DFT results

FePd2 (#164) by r²SCAN => average imaginary part of the interband relative permittivity (800–2500 nm) 29
Ta3NbIn2C2 (P3m1) by r²SCAN => average imaginary part of the interband relative permittivity (800–2500 nm) 26
La2RhSe (#63) by r2SCAN+rVV10 => average imaginary part of the interband relative permittivity (800–2500 nm) 15
Sr2Ga3Al4Ge (#115) by r²SCAN => average imaginary part of the interband relative permittivity (800–2500 nm) 21
MnNi3 (Pmmn) by r²SCAN => average imaginary part of the interband relative permittivity (800–2500 nm) 35
Co2Pd2AsP (P4mm) by r²SCAN => average imaginary part of the interband relative permittivity (800–2500 nm) 34
ZrPdCu2 (#63) by r²SCAN => average imaginary part of the interband relative permittivity (800–2500 nm) 25
Ni2RhZn (#139) by r²SCAN => average imaginary part of the interband relative permittivity (800–2500 nm) 45